Calculated properties

zincblende carborundum, C-site As (AsC) by r2SCAN with HSE06 band edges (remark: a further charge may be stable; this method missed its lab check) → most positive stable charge 1 e, lower end of the stable charge-state range 0.00 e
reaction Ta(SiH₃)Cl₄(g) + e⁻ → TaCl₄⁺(g) + SiH₃⁻(g) + e⁻ by r2SCAN-D4//ωB97X-D3(BJ) (remark: not checked against measurements) → 0 K thermochemical limit for the reaction 7.58 eV
diamond cubic elemental silicon (Fd-3m), Pt–O complex (Pt(Si)–Oᵢ), charge -1, spin 1/2, about Cs symmetry, nucleus: Si with 1 Pt at 2.34 Å and 3 Si at 2.34 to 2.36 Å, 2.34 Å from the atom with the most spin, mean of 2 alike by DD-PBE0 on HSE06 geometries (remark: sensitive to the k-mesh) → spin density integrated over the atom's Voronoi cell 0.140 electrons
gaseous ZnH(tBu), name: (tert-butyl)hydridozinc by binary-encounter-Bethe (BEB) theory on Hartree-Fock orbitals with an ωB97M-V threshold (remark: not checked against measurements) → Maxwellian-averaged ionization rate coefficient at an electron temperature of 2 eV 4.1e-16 m³/s, Maxwellian-averaged ionization rate coefficient at an electron temperature of 3 eV 3e-15 m³/s, Maxwellian-averaged ionization rate coefficient at an electron temperature of 5 eV 1.9e-14 m³/s, Maxwellian-averaged ionization rate coefficient at an electron temperature of 10 eV 9.7e-14 m³/s
amorphous indium-gallium oxide (3:1 In:Ga), O atom (bonded to 4 In at 2.18 to 2.32 Å), undefected host, quenched structure no. 2 by LAK on r2SCAN geometries (remark: such values missed their lab check; a learned potential made the glass) → ¹⁷O quadrupole coupling constant (C_Q) 3.14 MHz
gas-phase reaction Pt(CO)3(PMe3) → Pt(CO)2(PMe3) + CO by a collision-limit estimate on ωB97M(2)//PBE0-D3(BJ) (remark: not checked against measurements) → log10 of the upper-bound first-order rate constant (s⁻¹) in the high-pressure limit at 200 °C 10.8, log10 of the upper-bound first-order rate constant (s⁻¹) in the high-pressure limit at 300 °C 12.1, log10 of the upper-bound first-order rate constant (s⁻¹) in the high-pressure limit at 400 °C 13.1
amorphous SiO₂ film surface with an areal OH density of 4.1/nm², reaction Ru(acac)2(CO)2 → Ru(acac)2(CO)* + CO (Ru(acac)2(CO)2 = bis(acetylacetonato)dicarbonylruthenium) at a full inhibitor layer of acetic acid (bound by AcOH + OH* → C2H3O2* + H2O; 3.4 per nm²), A = 1.45 nm² per cell by rev-vdW-DF2//r2SCAN+rVV10 (remark: not checked against measurements; an unconfirmed saddle; one patch of a glass that a learned potential made; the slab has a lower form) → transition-state energy relative to the separated reactants 1.41 eV, ΔE‡ shift of the TS level by the inhibitor (inhibited − uninhibited, best site on each) 0.49 eV
layered perovskite Sr₂TiO₄ (Ruddlesden-Popper) with 2 La in place of Sr and 2 Sc in place of Ti for every 4 formula units, lowest arrangement found, stress-free, space group Pc, the ideal Ruddlesden-Popper cell's axes a ≤ b, single domain at 0 K and fixed strain by DFT-PBEsol (remark: the same calculation in r2SCAN+rVV10 missed its lab check) → ΔD/(ε0 ΔE) along b between E = ±1 MV/cm 29.9, induced polarisation along the b axis at 1 MV/cm, in the stiffer sense 2.55 μC/cm2, Wst (1 MV/cm, E ∥ b, stiffer sense) 1.27 J/cm³, ΔPb from 0 to 1 MV/cm (E ∥ b, softer sense) 2.56 μC/cm2, energy stored per unit volume in a 1 MV/cm field along the softer of the ±b directions 1.28 J/cm³
cassiterite (tin(IV) oxide), Sn-site As (AsSn), defect charge of +1 by DFT-r2SCAN → q_Bader(O) averaged over 6 atoms 1.9 Å from the defect center -1.22 e, q_Bader(Sn) averaged over 2 atoms 3.2 Å from the defect center 2.57 e, q_Bader(O) averaged over 4 atoms 3.6 Å from the defect center -1.28 e, q_Bader(Sn) averaged over 3 atoms 3.7 Å from the defect center 2.57 e
amorphous oxide with a metal composition of In:Ga:Zn = 2:1:1, O atom (bonded to 1 In, 1 Ga and 1 Zn; 2.72 Å from the defect) at interstitial H (charge +1; as a hydroxyl; nearest metals Zn at 2.5 Å, In at 2.6 Å, In at 2.7 Å, In at 2.9 Å and In at 3.2 Å) by DFT-r2SCAN (remark: not checked against measurements; a learned potential made the glass; without the cell's charged background, about 0.2 eV higher per unit of positive charge; with the core hole its sign may differ) → initial-state O 1s core-level binding energy shift relative to the O average in the defect-free film -0.33 eV, initial-state ΔBE(O 1s) vs. the same atom without the defect 0.20 eV
anatase-phase TiO₂ in which 1 Ca and 2 Ta replace Ti atoms in a cell of 8 formula units, most stable ordering identified (P1), optimized at zero stress, undistorted anatase axes labeled so that a ≤ b, single-domain state at 0 K and fixed strain by r2SCAN+rVV10 with PBEsol's Born charges and ε∞ (remark: this method missed its lab check; the field probably drives it into or near another form; the cell is polar, so this may be a frozen ferroelectric's response) → ΔD/(ε0 ΔE) along b between E = ±1 MV/cm 82.5, induced polarisation along the b axis at 1 MV/cm, in the stiffer sense 4.52 μC/cm2, Wst (1 MV/cm, E ∥ b, stiffer sense) 2.25 J/cm³, ΔPb from 0 to 1 MV/cm (E ∥ b, softer sense) 9.91 μC/cm2, energy stored per unit volume in a 1 MV/cm field along the softer of the ±b directions 6.54 J/cm³
a free-standing (001) film of 6 cation layers cut from polar orthorhombic (Pca21) Hf0.5Zr0.5O2, polar axis c, Hf and Zr in alternate planes, at -3% biaxial strain, bare, faces named by its polarization as cut by r2SCAN+rVV10 (remark: not checked against measurements; the film left that phase as it relaxed, and what it became depends on the search) → average net cation charge from Bader analysis in cation layer 1, counted from the face with positive bound charge 2.59 e, average net cation charge from Bader analysis in cation layer 2, counted from the face with positive bound charge 2.66 e, average net cation charge from Bader analysis in cation layer 3, counted from the face with positive bound charge 2.66 e, average net cation charge from Bader analysis in cation layer 4, counted from the face with positive bound charge 2.66 e, average net cation charge from Bader analysis in cation layer 5, counted from the face with positive bound charge 2.66 e, average net cation charge from Bader analysis in cation layer 6, counted from the face with positive bound charge 2.59 e
wurtzite GaN with Y on 8.33% of the cation sites, (0001) film at 0% biaxial strain, one quasi-random Ga44Y4N48 cell, uniform polarization reversal through the layered hexagonal structure by r2SCAN+rVV10 → ½ΔP on switching, c-axis component 127.2 μC/cm2, mean displacement of the anion sublattice relative to the cation sublattice 1.256 angstrom, anion effective charge Z_eff averaged over its displacement -2.98 e
inward diffusion of N at the Si-terminated MnP-type RhSi(011) surface, axes b < a < c, 1.3 N atoms/nm², from its most stable site on the surface to that up to 2.15 Å deep by rev-vdW-DF2 + harmonic transition-state theory (remark: not checked against measurements) → log₁₀(k/s⁻¹) at 200 °C -4.0, log₁₀(k/s⁻¹) at 300 °C -1.1, log₁₀(k/s⁻¹) at 400 °C 1.0
Al₇BN₈ (Cm), B-site Ti (TiB), alloy with ordered site occupancies by DFT-HSE06 (remark: this method missed its lab check on levels) → luminescence band width at 300 K for capture of a hole by the defect with charge 0 0.67 eV
titanium disilicide (Fddd), Sn hopping between interstitial positions, lattice constants ordered as a < b < c by DFT-r2SCAN (remark: not checked against measurements) → migration energy along [10-1] 1.74 eV, migration energy for three-dimensional diffusion 1.89 eV, formation energy of the highest transition state for Sn migration, referenced to bulk Sn 5.29 eV, energy of the true interstitial relative to the lowest-energy configuration, in which it occupies a host site 3.22 eV, migration barrier for purely interstitial diffusion, without occupying a host lattice site 2.32 eV
bare α-Al2O3(0001), Si atom (in SiH3; bonded to 3 H, and to O of the surface) of reacted SiH4 (split into SiH3 (on Al and O) and H (on Al)), coverage 0.73 per nm² by r2SCAN ΔSCF on r2SCAN+rVV10 geometries (remark: its lab check passed, but had no case like this; other products may be lower) → Si 2p3/2 XPS binding energy referred to the vacuum level of the surface before adsorption and calibrated to a single measured peak 107.08 eV
adsorbate-free Mo(110), reaction WF4* → WF3* + F* (further dissociation; following WF6 → WF5* + F* and then WF5* → WF4* + F*; the grafted W is bonded to four Mo of the surface), A = 1.12 nm² per surface cell by transition-state theory on rev-vdW-DF2//r2SCAN+rVV10 (remark: not checked against measurements) → log10(k/s⁻¹) at 100 °C 4.1, log10(k/s⁻¹) at 200 °C 5.9, log10(k/s⁻¹) at 300 °C 7.1, log10(k/s⁻¹) at 400 °C 7.9
a-InGaZnO (In:Ga:Zn = 4:1:1) with one O atom replaced by Cl, where the host O had one 2.02 Å bond to Zn and three bonds to In of 2.16, 2.16 and 2.39 Å by HISS (remark: a learned potential made the glass; not checked against measurements; one site in one model) → energy of the oxygen vacancy filling reaction with half a molecule of Cl₂ (defect charge 0 unfilled and +1 filled, Fermi level at the conduction band minimum, negative if favoured) -2.55 eV, energy of the oxygen vacancy filling reaction with half a molecule of Cl₂ (defect charge +2 unfilled and +1 filled, Fermi level at the conduction band minimum, negative if favoured) -2.58 eV
Al(CH₃)Cl₂ adsorbate on the Al/Co-terminated CoAl(110) facet by detailed balance with unit sticking on r2SCAN+rVV10//rev-vdW-DF2 (remark: the same calculation in rev-vdW-DF2 missed its lab check on binding energies; some starts fell apart, so it may be short-lived; the slab's lower magnetic state isn't used) → log10 of the desorption rate constant in s⁻¹ at 200 °C -2.5, log10 of the desorption rate constant in s⁻¹ at 300 °C 0.8, log10 of the desorption rate constant in s⁻¹ at 400 °C 3.1
isolated system of one neutral copper atom and one neutral cesium atom, state: lowest found, energy reference: free atoms by scalar-relativistic Hartree-Fock (remark: not checked against measurements) → pair potential V(r) at r = 0.3 Å 9567.5 eV, pair potential V(r) at r = 0.35 Å 6439.3 eV, pair potential V(r) at r = 0.45 Å 3192.4 eV, pair potential V(r) at r = 0.5 Å 2282.9 eV, pair potential V(r) at r = 0.6 Å 1261.5 eV, pair potential V(r) at r = 0.7 Å 745.9 eV
perovskite-phase SrTiO₃ with 1 aluminum and 1 niobium co-substituted for titanium in every 4 formula units, minimum-energy configuration among those sampled, fully optimized, P4/m symmetry, a ≤ b ≤ c in pseudocubic notation by r2SCAN+rVV10 (remark: this method missed its lab check; omits the quantum motion that keeps real SrTiO3 non-polar) → soft phonon frequency for polarization along a 97 cm⁻¹, ω_soft (E ∥ b) 97 cm⁻¹, soft-mode frequency ωs in the c direction 89 cm⁻¹, soft-mode dielectric strength normalised to the sum over all polar phonons (E ∥ a) 0.58, soft-mode fraction of the ionic dielectric constant along b 0.58, fraction of the c-axis ionic permittivity due to the soft mode 0.89
copper (Fm-3m), isolated 1.86 nm thick (111) slab, slab of 9 atomic layers, ordered N adlayer (9 atoms/nm²) on the top surface, 300 K, transport along [1-21] by RPBE on rescaled r2SCAN geometries (remark: not checked against measurements) → ballistic conductance normalised to width 20.3 G₀/nm, Sharvin conductance per unit area 0.823 ×10¹⁵ S/m², ballistic conductance per area normalized to the bulk value 0.767, electrical conductivity normalized to the bulk value for the same constant relaxation time 0.532, ballistic conductance relative to the clean film along the same crystal direction 0.784
amorphous HfO₂ surface with an F coverage of 6.7 nm⁻², reaction HfCl3* + F* → Hf vacancy + HfFCl3(g) at a top Hf atom (originally bonded to 5 F and 1 O), surface area of 1.19 nm² per cell by ωB97M-V//r2SCAN+rVV10 (remark: not checked against measurements; a state may be metastable; one patch of a glass that a learned potential made; the surface is metastable, as it has a lower form) → desorption energy of the etching product 4.43 eV
ordered GeSe₀.₇₅S₀.₂₅ (P-1), Ge-site Zr (ZrGe), ordered alloy, Wyckoff position 2i with 1 S and 2 Se neighbors at an average distance of 2.53 Å by r2SCAN+rVV10 with HSE06 band edges (remark: a lower state may be missing) → zero-phonon line for electron capture in charge state +2 0.90 eV, lattice reorganization energy λ (e⁻ capture, initial q = +2) 0.17 eV, mean phonon energy ħω for electron capture at q = +2 19 meV, lower-bound estimate of the Huang–Rhys parameter S for electron trapping in charge state +2 8.9, classical CC-diagram barrier to nonradiative electron trapping by a defect of charge +2 0.75 eV, emission FWHM at 300 K for electron capture in charge state +2 0.23 eV
amorphous Ga-Zn oxide (Ga:Zn = 5:1), O atom (bonded to 3 Ga and 1 Zn at 1.85 to 2.10 Å), defect-free, quenched sample 2 by r2SCAN with semicore states (remark: such values missed their lab check; a learned potential made the glass) → ¹⁷O quadrupole coupling constant (C_Q) 3.68 MHz
the transition state for diffusion of O into the Si-terminated Mo3Si(110) surface, the most weakly bound atom of an adsorbed layer of 4.4 O atoms/nm² (3 per cell), with the others left on the surface, between its most stable site up to 2.15 Å deep and that 2.15 to 4.3 Å deep by rev-vdW-DF2 → O vibrational frequency (lower of two transverse modes, frozen lattice) 564 cm⁻¹, higher frequency of the two O modes orthogonal to the reaction coordinate in a rigid host 670 cm⁻¹
amorphous oxide with a metal composition of In:Ga:Zn = 1:1:2, In atom (bonded to 5 O at 2.04 to 2.20 Å) (the lower in coupling of 2 such), undefected host, quenched structure no. 5 by DFT-r2SCAN (remark: such values missed their lab check, which had only other elements; a learned potential made the glass) → ¹¹⁵In quadrupolar coupling constant C_Q -227 MHz, asymmetry parameter η of the electric field gradient tensor 0.84
Al(001)/P4mm-BaTiO₃(001)/Al(001) junction in short circuit, 16 cation planes thick, ending in TiO2 below and BaO above, fcc Al strained to fit the film, abrupt single-domain model, polarized toward the top interface, polarity named as it started, planes counted from the interface that the polarization points away from by r2SCAN+rVV10 (remark: not checked against measurements; the film lost most of its polarization as it relaxed; an electrode reconstructed) → local density of states at the Fermi energy in cation plane 7 0.90 per eV per cation, local density of states at the Fermi energy in cation plane 8 0.013 per eV per cation, local density of states at the Fermi energy in cation plane 9 1.1 per eV per cation, local density of states at the Fermi energy in cation plane 10 0.013 per eV per cation, local density of states at the Fermi energy in cation plane 11 0.90 per eV per cation, local density of states at the Fermi energy in cation plane 12 0.010 per eV per cation
boron-doped wurtzite GaN (16.7% of cation sites), (0001) film, +1% biaxial strain, Ga₄₀B₈N₄₈ SQS cell, homogeneous polarization switching via the h-BN-like structure by DFT (LDA) (remark: not checked against measurements) → switching barrier Eb 413.9 meV per formula unit, end-point energy difference of the switching path (final minus initial) at fixed dopant arrangement 2.5 meV per formula unit
Si-Si bond oxidation by HOCl in water (silicon cluster model Si(SiH₃)₂(OH)-SiH₃), 1 M etchant, 3 extra explicit solvent waters, competing path to the lowest found, oxidation in multiple steps by LC-ωPBE-D3(BJ)/SMD//B3LYP-D4 (remark: this method missed its lab check) → effective activation Gibbs energy at 25 °C (maximum rise above the lowest preceding minimum, reactants included) 94.9 kJ mol⁻¹
IrI₂(ads) → IrI(ads) + I(ads) on the Ir(111) surface by rev-vdW-DF2 (remark: this method puts whole depositions too far uphill) → reaction energy E_rxn, non-interacting separate adsorbates -0.09 eV